Computed values

We ran PBEsol on MgScGe2 in Amm2, orthorhombic (+1.6% biaxial strain in (001), no Poisson relaxation) and found that its density of states within about 0.2 eV of the Fermi level is 0.473 states/eV per atom, its mean Fermi velocity is 4.186 10⁵ m/s, its energy relative to the unstrained cell is 5.516 meV/atom and its mean in-plane stress, positive in tension is 2.937 GPa.

When wurtzite GaP in P6_3mc, hexagonal (under biaxial strain of +0.75% in the (0001) plane) is calculated with PBEsol, the hole mass (harmonic mean over directions) is 0.253 m_e, the energy relative to the unstrained cell is 1.397 meV/atom and the mean in-plane stress, positive in tension is 1.468 GPa. As measured, unstrained GaP (phase not stated) has a hole mass of 0.6 m_e (4 K).

When Sr2MnCoO6 in P4/mmm is calculated with PBE+U, the calculated band gap is 0.00 eV.

When CdHgS2 in P3m1, trigonal (uniaxial [11-20] strain of -2%) is calculated with HSE03, the calculated band gap is 0.88 eV.